First-principles data

* La2Co12As7 (P-6): DFT (r2SCAN) first-neighbor distance r(Co–As) 2.23 Å, first-neighbor distance r(La–As) 3.03 Å